First-principles data

[r2SCAN meta-GGA] cubic Be₃₂Se₃₁S (space group No. 215): magnetic moment = 0.0 μB per atom
[HSE06+D3] cubic ordered AlSb₀.₇₅As₀.₂₅ (space group No. 215): magnetic moment = 0.0 μB per atom
[r²SCAN+U] tetragonal SrAu₂O₄ (space group No. 88): magnetic moment = 0.0 μB per atom
[r2SCAN meta-GGA] Hf5ZrN3 (space group C2/m): magnetic moment = 0.0 μB per atom
[HSEsol] CuSc16Ge7Se32 (space group P-43m): magnetic moment = 0.0 μB per atom
[HSE06 hybrid DFT] cubic ordered GaAs₀.₈₇₅P₀.₁₂₅ (space group No. 216): magnetic moment = 0.0 μB per atom
[optB86b-vdW] rhombohedral Ge₃Te₄ (space group No. 166): magnetic moment = 0.0 μB per atom
[r2SCAN meta-GGA] Ga8GeO14 (space group Pmc21): magnetic moment = 0.0 μB per atom
[r²SCAN+rVV10] tetragonal gamma-lithium aluminate: magnetic moment = 0.0 μB per atom
[r2SCAN meta-GGA] cubic Co₄SnSb₁₂ (space group No. 204): magnetic moment = 0.0 μB per atom
[r²SCAN+rVV10] monoclinic LaCCl (space group No. 12): magnetic moment = 0.0 μB per atom
[r2SCAN meta-GGA] tetragonal Ba₈Sr₂AgAu₃O₁₆ (space group No. 115): magnetic moment = 0.0 μB per atom